At the r2SCAN level, YWN3 in Cmcm shows a spin-orbit-corrected cohesive energy E_coh of 6.39 eV atom⁻¹.